Computed values

Measurements on O4 S1 Sr1 (celestite, Pnma) find a formation enthalpy of -1450 kJ/mol (298.15 K). Within r2SCAN meta-GGA, O4 S1 Sr1 (No. 63) is found to have a formation energy per atom of -2.42 eV per atom.
Within r2SCAN+rVV10 shifted to the HSE06 gap, C13H14N2O3 (No. 2) is found to have an index of refraction at 41° to the a-axis for a wavelength of 589 nm of 1.52, an index of refraction at 589 nm for light polarized 32° from the c-axis of 1.85 and an index of refraction at 50° to the a-axis for a wavelength of 589 nm of 2.31.
I6 Mn1 Pt1 (No. 162) was studied in HSE06 hybrid DFT, where its computed E_g (direct) equals 1.69 eV and its computed E_g (with SOC) equals 1.27 eV.
Within r2SCAN+SOC, Fr2 Pd3 S4 (No. 69) is found to have a spin-orbit-induced spin splitting in the valence band of 0.00 meV, a spin-splitting coefficient α_VB of 0.00 eV Å, a spin splitting of the conduction band of 0.00 meV and a spin-splitting parameter α of the conduction band of 0.00 eV Å.
SrCaCdAsP (Cmc21) was studied in r2SCAN meta-GGA, where its electronic band gap at the r2SCAN level without SOC equals 1.27 eV.
Br1 Cu4 Se3 (No. 31) was studied in r2SCAN meta-GGA, where its electric field gradient V_zz at Br equals -2.37 ×10²¹ V/m², its EFG asymmetry parameter η at the Br site equals 0.13, its magnitude of the Br quadrupole coupling constant equals 17.7 MHz and its frequency of the uppermost Br NQR line equals 8.86 MHz.
Within r2SCAN meta-GGA, Ir1 La1 Zn2 (No. 63) is found to have a density of states at the Fermi level of 0.52 per eV per atom.
Ca4 S5 Sr1 (No. 12) was studied in r2SCAN meta-GGA, where its ΔE(VB1–VB2) equals 0.00 eV.
Within r2SCAN+U+rVV10, Br8 Ca1 Mn2 Rb1 (No. 147) is found to have an electric field gradient V_zz at Rb of 0.05 ×10²¹ V/m², an EFG asymmetry parameter η at the Rb site of 0.00, a magnitude of the Rb quadrupole coupling constant of 0.174 MHz, a frequency of the uppermost Rb NQR line of 0.087 MHz, an electric field gradient V_zz at Ca of -0.60 ×10²¹ V/m² and an EFG asymmetry parameter η at the Ca site of 0.00.
Sc2Te3 (Fdd2) was studied in r2SCAN+rVV10, where its formation energy per atom equals -1.35 eV per atom.
Ir4 Sc1 Sn6 (No. 121) was studied in r2SCAN meta-GGA, where its volume per atom equals 21.1 Å³ per atom.
Within r2SCAN meta-GGA, AuInSn (Pnma) is found to have a bare plasma frequency ω_pl of 5.94 eV, a square root of the mean-square Fermi velocity of 10.1 ×10⁵ m/s, a ρλ of 14.8 ×10⁻¹⁶ Ω m², a ħω_p,min of 5.70 eV, a maximum plasma frequency of 6.08 eV and a ρλ product along the best axis of 14.2 ×10⁻¹⁶ Ω m².
Hf3Te2 (I4/mmm) was studied in r2SCAN+rVV10, where its absorptive part of the interband relative permittivity at 0.5 eV equals 13, its absorptive part of the interband relative permittivity at 0.75 eV equals 11, its absorptive part of the interband relative permittivity at 1 eV equals 11, its absorptive part of the interband relative permittivity at 1.25 eV equals 8.2, its absorptive part of the interband relative permittivity at 1.5 eV equals 8.4 and its absorptive part of the interband relative permittivity at 2 eV equals 8.4.
Within r2SCAN meta-GGA, Ca3 In2 Mg1 (No. 65) is found to have a L* of 81, a CIELAB a* (+ red, − green) of -2, a b* of -1 and a C*_ab of 2.
Within r2SCAN+U+rVV10, Br6 Li3 Mn1 (No. 14) is found to have a magnetic moment per atom of 0.40 μB/atom.
Within r2SCAN+rVV10, C24H30CdN4O10S2 (No. 5) is found to have an electron effective mass of 4.80 m_0.